Simulation summary

Compound & Space group & Case & Functional & Remark & Result \\
\hline
bare GaN(10-10) & - & etch step *GaBr + HBr(g) → *GaBr-Br + H (on 1 N), where Br is shared with Ga (HBr splitting its H-Br bond; once the site has reacted with 1 HBr), 0.99 nm² cell & r2SCAN+rVV10 & the molecule first splits at other atoms; the saddle may be that of another motion & zero-point correction to the activation barrier (from an intermediate) -0.01 eV; ZPE correction to E$_{TS}$ (referenced to the separated reactants) 0.03 eV \\
surface reaction Cu(hfac)(cod)* -> Cu(cyclo[CCH$_{2}$CH$_{2}$CHCHCH$_{2}$CH$_{2}$CH])(hfac)* + H* over the Al-terminated (001) surface of θ-phase CuAl$_{2}$ precovered with 3.8 C$_{2}$H$_{5}$ per nm² & - & 1.83 nm² cell, cod: 1,5-cyclooctadiene, hfac: hexafluoroacetylacetonate & RPBE//rev-vdW-DF2 & the barrier may be too high, as the path starts above the reactants' lowest state; the surface itself rearranges; the layer rearranges into a higher form than its reference, and a lower one may exist; the clean surface was searched harder than the layer; it binds differently on the clean surface & transition-state destabilisation relative to the clean surface, both energies referenced to the gas (positive = less stable) 2.45 eV \\
nickel monosilicide & Pnma & random distribution of Ir on the Ni sublattice, 3.1 per 100 lattice sites, or 6% of the Ni sites, atoms at rest, averaged over directions & LDA + Kubo-Greenwood on PBEsol geometries & over 15% unsure, as the sampled cells differ & ρ$_{res}$ 16.4 uOhm cm; residual resistivity per unit defect concentration 5.2 μΩ cm per % of sites \\
antiferrodistortive STO & - & nearest-neighbor F$_{\mathrm{O}}$–Al$_{\mathrm{Ti}}$ pair, charge +1, spin 1/2, on the O site with 4 Sr and 2 Ti at a mean 2.49 Å, about C1 symmetry, nucleus: Sr with 11 O at 2.68 to 2.82 Å and 1 F at 2.94 Å, 2.72 Å from the atom with the most spin & hybrid DFT (HSE06) & some of the distortion may be the host's own; the isotropic part lacks core polarization & isotropic HFC of ⁸⁷Sr 5.53 MHz; ⁸⁷Sr anisotropic hyperfine coupling b (A∥ = a + 2b) 0.37 MHz \\